Simulation summary

1. hexagonal Re$_3$RuY$_2$(0001) slab [P6$_3$/mmc]: r2SCAN meta-GGA specific surface energy 2.04 J m⁻²
2. cubic NPtTi$_3$ [Pm-3m]: r2SCAN meta-GGA net magnetization 0.00 μ_B/atom
3. Li2MnF4 [P4122]: r2SCAN+U, with HSE06's ε∞ highest optical phonon frequency for q → 0 including the nonanalytic term 588 cm-1, polar coupling factor 1/ε(∞) − 1/ε(0) 0.340
4. monoclinic Al$_2$O$_9$Ti$_3$ [C2/c]: r2SCAN meta-GGA density 4.15 g/cc, ΔE vs. competing phases 50 meV atom⁻¹, cohesive energy 6.61 eV per atom